Simulation summary

Within r²SCAN+rVV10 with HSE06 band edges, Fm-3m TiN(100) on R-3m TlBiS2(10-14) (remark: this method failed a lab check: a barrier's change between two metals on one substrate) is found to have a p-SBH of 0.813 eV.